R-type WS₂ homobilayer with AbA BcB stacking, 2 GPa pressure applied perpendicular to the layers, first letter is the lowest site, anion sites in capitals; HSE06 on r2SCAN+rVV10 geometries (remark: not checked against measurements); theoretical energy gap 1.73 eV
oxygen-deficient antipolar Pbca ZrO₂ with cation fractions of 6.25% Y and 3.12% Ce compensated by vacancies at 1.56% of the oxygen positions, fully relaxed Zr₂₉Y₂CeO₆₃ supercell, one special quasi-random structure; LDA (remark: not checked against measurements); theoretical energy gap (counting any defect levels) 2.15 eV
wurtzite Al₀.₇₅Sc₀.₂₅N with 4.17% Ca and 4.17% Zr on the cation sublattice, fully relaxed Al₃₂Sc₁₂Zr₂Ca₂N₄₈ supercell, one special quasi-random structure; HSE06 on r2SCAN+rVV10 geometries (remark: this method missed its lab check); theoretical energy gap (counting any defect levels) 4.11 eV
perovskite SrTiO3 with 2 La for Sr and 1 Sr vacancy in 8 formula units, lowest arrangement found, stress-free, space group P-4m2; HSE06 on r2SCAN+rVV10 geometries (remark: not checked against measurements); theoretical energy gap 3.65 eV